Cs2SiSb2 (space group Ibam) / PBEsol, on the structure from r²SCAN+rVV10, of the electrons alone, at long wavelengths / refractive index n (PBEsol) 2.732 / Δn (PBEsol) 0.781
ScHgCsSe₃ (space group No. 63) / PBEsol, on the structure from r²SCAN+rVV10, of the electrons alone / refractive index n (PBEsol) 2.706 / Δn (PBEsol) 0.748
K₂GeAs₂ (space group No. 72) / PBEsol, on the structure from r²SCAN+rVV10, of the electrons alone, at long wavelengths / refractive index n (PBEsol) 2.688 / Δn (PBEsol) 0.720
lithium metavanadate (space group No. 12) / PBEsol, on the structure from r²SCAN+rVV10, of the electrons alone, at long wavelengths / refractive index n (PBEsol) 2.148 / Δn (PBEsol) 0.497
rubidium dititanate (space group No. 12) / PBEsol, on the structure from HSE06, of the electrons alone, at long wavelengths / refractive index n (PBEsol) 1.897 / Δn (PBEsol) 0.116
Cu₃Li₂NaTe₃ (space group No. 44) / PBEsol, on the structure from HSE06, of the electrons alone, at long wavelengths / refractive index n (PBEsol) 3.366 / Δn (PBEsol) 0.018
Pb₂K₂Se₃ (space group No. 146) / PBEsol, on the structure from r²SCAN, of the electrons alone, at long wavelengths / refractive index n (PBEsol) 2.746 / Δn (PBEsol) 0.082
NiSi3P4 (space group I-42m) / PBEsol, on the structure from r²SCAN, of the electrons alone, at long wavelengths / refractive index n (PBEsol) 4.322 / Δn (PBEsol) 0.118